Calculated properties

[DFT (r2SCAN)] C12H8CdN4O2 (P2_1/c, no. 14): r2SCAN gap without the coupling = 2.18 eV
[r2SCAN+U] Fe11Ti5O24 (P1): volume = 10.4 Å³ per atom
[DFT (r2SCAN)] Ni2Rh5Pt2 (C2/m, no. 12): mean Bader basin volume (Ni) = 10.3 Å³, mean Bader basin volume (Rh) = 13.9 Å³, mean Bader basin volume (Pt) = 16.2 Å³
[r2SCAN+rVV10] BiSbTe3 (P2/m, no. 10): bulk modulus = 30 GPa
[DFT (r2SCAN)] Ag2SeO3 (P2_1/c, no. 14): elastic constant (C44) = 13.2 GPa, elastic constant (C55) = 5.8 GPa, elastic constant (C66) = 9.8 GPa, elastic constant (C15) = 2.0 GPa, elastic constant (C25) = -0.7 GPa, elastic constant (C35) = 0.6 GPa
[DFT (r2SCAN)] FeRh2Cu (Fm-3m, no. 225): nearest neighbours (Fe–Rh) = 2.56 Å, nearest neighbours (Rh–Cu) = 2.56 Å
[hybrid DFT (HSE06)] Tl2CeBiS4 (P2/m): calculated least direct gap = 1.72 eV
[DFT (r2SCAN)] La3RhO7 (Cmcm, no. 63): mean field temperature = 49 K, Curie Weiss temperature = 49 K, magnon bandwidth = 31 meV